| compound | symmetry | functional | result | measured |
|---|---|---|---|---|
| ZrNi | Pm-3m | GGA-PBEsol | mass per unit volume 7.830 g cm⁻³; mean NN distance 2.744 Å; a-axis lattice constant 3.168 Å; mean bond length between the Ni site and its 8 nearest neighbours 2.744 Å | - |
| silver | - | r²SCAN | elastic constant C44 45.76 GPa; Hill-averaged Poisson ratio 0.368; speed of sound (longitudinal, polycrystalline) 3.731 km s⁻¹; aggregate shear-wave velocity V_S 1.704 km s⁻¹; Debye temperature from elastic constants 221.0 K | C44 46.1 GPa (fcc, 298 K), Poisson's ratio 0.38 (298 K), longitudinal speed of sound 3.65 km/s (isotropic), transverse speed of sound 1660 m/s, Debye temperature 225 K (fcc, bulk value) |
| TiHf3O8 | I-42m | r²SCAN | a-axis lattice constant 4.996 Å; c 10.36 Å; mass per unit volume 9.137 g cm⁻³; mean NN distance 1.970 Å; minimum first-shell coordination distance d_min of O 1.856 Å; longest O bond length in the first coordination shell 2.196 Å | - |
| Cu2CdSnO4 | P-3m1 | HSE | total magnetic moment per atom 0.07 μB per atom | - |